{"compound": "SnO2 (tin dioxide)", "space_group": "P3_221", "method": "DFT (PBEsol)", "lowest optical phonon at the zone centre (negative if imaginary) [cm⁻¹]": 96.32, "mean electronic relative permittivity": 3.964, "measured": "SnO2 (rutile, P42/mnm): electronic permittivity 4"}
{"compound": "zinc-blende GaAs", "space_group": "F-43m", "system": "-3% biaxial strain in the (001) plane, other dimensions held", "method": "DFT (PBEsol)", "lowest optical phonon at the zone centre (negative if imaginary) [cm⁻¹]": 286.3}
{"compound": "ZrTiWSi6", "space_group": "P2", "method": "PET-OMAD-S (machine-learned potential)", "lowest optical phonon at the zone centre (negative if imaginary) [cm⁻¹]": 127.0}
{"compound": "InB3As4", "space_group": "P-43m", "method": "PBE+D3", "lowest optical phonon at the zone centre (negative if imaginary) [cm⁻¹]": 95.65}
{"compound": "AlW", "space_group": "Cmmm", "system": "on the lattice of TiW", "method": "DFT (PBEsol)", "lowest optical phonon at the zone centre (negative if imaginary) [cm⁻¹]": -80.99}
{"compound": "defect chalcopyrite mercury thiogallate", "method": "DFT (PBEsol)", "lowest optical phonon at the zone centre (negative if imaginary) [cm⁻¹]": 59.34, "mean electronic relative permittivity": 6.983, "long-wavelength refractive index (mean over directions)": 2.643, "measured": "refractive index 2.5979 (at 549.5 nm, along c, 298 K)"}
{"compound": "Ga2BAs3", "space_group": "Imm2", "system": "-2% equibiaxial strain in (010)", "method": "DFT (PBE)", "lowest optical phonon at the zone centre (negative if imaginary) [cm⁻¹]": 72.53}
{"compound": "KTi2CP", "space_group": "P4mm", "system": "-0.75% equibiaxial strain in (110)", "method": "MACE-MPA-0 (machine-learned potential)", "lowest optical phonon at the zone centre (negative if imaginary) [cm⁻¹]": 93.11}
{"compound": "Ca2OsH6", "space_group": "Fm-3m", "system": "+2% biaxial strain parallel to (110), zero out-of-plane strain", "method": "DFT (PBE)", "lowest optical phonon at the zone centre (negative if imaginary) [cm⁻¹]": 147.0}
{"compound": "Pb2ZnSeTe2", "space_group": "I4mm", "method": "PET-OMat-S (machine-learned potential)", "lowest optical phonon at the zone centre (negative if imaginary) [cm⁻¹]": -94.05}
{"compound": "phenacite-type germanium nitride", "system": "+0.75% equibiaxial strain in (0001)", "method": "DFT (PBEsol)", "lowest optical phonon at the zone centre (negative if imaginary) [cm⁻¹]": 105.2, "mean electronic relative permittivity": 5.239}
{"compound": "TiCu", "space_group": "P6_3/mmc", "method": "MACE-MPA-0 (machine-learned potential)", "lowest optical phonon at the zone centre (negative if imaginary) [cm⁻¹]": 95.27}
{"compound": "rutile titanium dioxide", "system": "+0.75% equibiaxial strain in (001)", "method": "DFT (r2SCAN)", "lowest optical phonon at the zone centre (negative if imaginary) [cm⁻¹]": 97.31}
{"compound": "BaCa2Ti3O9", "space_group": "Cmmm", "method": "SevenNet-0 (machine-learned potential)", "lowest optical phonon at the zone centre (negative if imaginary) [cm⁻¹]": -161.3}
{"compound": "Ag2Li2Cl3Br", "space_group": "Pmm2", "method": "MACE-MPA-0 (machine-learned potential)", "lowest optical phonon at the zone centre (negative if imaginary) [cm⁻¹]": -140.4}
{"compound": "zinc-blende ZnSe", "space_group": "F-43m", "system": "+3% biaxial strain in the (001) plane", "method": "DFT (PBEsol)", "lowest optical phonon at the zone centre (negative if imaginary) [cm⁻¹]": 198.8}
{"compound": "CuInSe2 (copper indium diselenide)", "space_group": "P3m1", "system": "+2% equibiaxial strain in (0001)", "method": "PET-MAD-S 1.6 (machine-learned potential)", "lowest optical phonon at the zone centre (negative if imaginary) [cm⁻¹]": 34.16}
{"compound": "D022 NbAl3", "space_group": "I4/mmm", "method": "DFT (PBEsol)", "lowest optical phonon at the zone centre (negative if imaginary) [cm⁻¹]": 173.8}
{"compound": "SnAl2", "space_group": "P-3m1", "method": "DFT (PBE)", "lowest optical phonon at the zone centre (negative if imaginary) [cm⁻¹]": 49.14}
{"compound": "Ta2Si (ditantalum silicide)", "space_group": "I4/mcm", "system": "+1% equibiaxial strain in (100)", "method": "DFT-LDA", "lowest optical phonon at the zone centre (negative if imaginary) [cm⁻¹]": 103.6}
{"compound": "HgMg2SeTe2", "space_group": "P3m1", "system": "+2.4% biaxial strain in the (0001) plane, other dimensions held", "method": "PET-OMAD-S+D3(BJ) (machine-learned potential)", "lowest optical phonon at the zone centre (negative if imaginary) [cm⁻¹]": 23.36}
{"compound": "Cd2SSe", "space_group": "P3m1", "system": "+0.75% equibiaxial strain in (0001)", "method": "SevenNet-l3i5 (machine-learned potential)", "lowest optical phonon at the zone centre (negative if imaginary) [cm⁻¹]": 39.07}
{"compound": "GaAl2As3", "space_group": "Imm2", "method": "PET-OMat-S (machine-learned potential)", "lowest optical phonon at the zone centre (negative if imaginary) [cm⁻¹]": 83.43}
{"compound": "WMo3S8", "space_group": "Pmm2", "method": "PET-OMat-S+D3(BJ) (machine-learned potential)", "lowest optical phonon at the zone centre (negative if imaginary) [cm⁻¹]": 26.22}
{"compound": "omeiite (OsAs2)", "space_group": "Pnnm", "method": "MACE-MPA-0 (machine-learned potential)", "lowest optical phonon at the zone centre (negative if imaginary) [cm⁻¹]": 116.3}
{"compound": "WC-type NbN", "space_group": "P-6m2", "system": "-1% uniaxial strain along [0001]", "method": "DFT (PBE)", "lowest optical phonon at the zone centre (negative if imaginary) [cm⁻¹]": 517.2}
{"compound": "MgCuP", "space_group": "Pnma", "system": "+2% equibiaxial strain in (100)", "method": "DFT-LDA", "lowest optical phonon at the zone centre (negative if imaginary) [cm⁻¹]": 77.10}
{"compound": "HfNbTiN3", "space_group": "P3m1", "method": "PET-OMat-S (machine-learned potential)", "lowest optical phonon at the zone centre (negative if imaginary) [cm⁻¹]": 112.4}
{"compound": "MgHg2ZnSe4", "space_group": "Pmm2", "method": "MACE-MPA-0 (machine-learned potential)", "lowest optical phonon at the zone centre (negative if imaginary) [cm⁻¹]": 13.42}
{"compound": "Pb2ScTaO6 (lead scandium tantalate)", "space_group": "Amm2", "method": "DFT (r2SCAN)", "lowest optical phonon at the zone centre (negative if imaginary) [cm⁻¹]": 45.84}
{"compound": "Mg2SSe", "space_group": "P4/mmm", "system": "ε_[110] = -0.75%, uniaxial", "method": "DFT (PBEsol)", "lowest optical phonon at the zone centre (negative if imaginary) [cm⁻¹]": 91.53}
{"compound": "Ta2O5 (tantalum pentoxide)", "space_group": "Cmmm", "system": "P = 5 GPa", "method": "PET-MAD-S 1.6 (machine-learned potential)", "lowest optical phonon at the zone centre (negative if imaginary) [cm⁻¹]": -35.29}